Al3 Cu2 La1 [P6/mmm], Ag_Cu center, substituted fraction x = 1/18 by DFT (LDA) (remark: doubtful: it includes the strain energy of another functional's geometry) => substitution energy 0.17 eV
Ir1 Pd5 [P-6m2], Ag_Pd center (site 2 of 3), substituted fraction x = 1/45 by hybrid DFT (HSE06) (remark: doubtful: it includes the strain energy of another functional's geometry) => substitution energy -0.24 eV
Zr2Se [P63/mmc], Te substituting for Se, 1 in 8 by r²SCAN+D3(BJ)-ATM => substitution energy 1.45 eV
As5 B1 Ga2 In2 [Cm], N_As center (site 2 of 5), substituted fraction x = 1/15 by DFT (LDA) (remark: doubtful: it includes the strain energy of another functional's geometry) => substitution energy 0.10 eV
N3 Nb2 Ti1 [P-6m2], C_N center (next to 6 Nb), substituted fraction x = 1/12 by r²SCAN+D3(BJ)-ATM+SOC => substitution energy 2.17 eV
Al3 Cr1 [I4/mmm], Sb_Cr center, substituted fraction x = 1/8 by hybrid DFT (HSE06) => substitution energy 2.49 eV
Na3TeH [P63/mmc], P substituting for Te, 1 in 6 by DFT (r2SCAN) => substitution energy 3.20 eV
CdSnGeO4 [Pmc21], Al substituting for Ge, 1 in 4 by PET-OMAD-S (machine-learned potential) => substitution energy -3.01 eV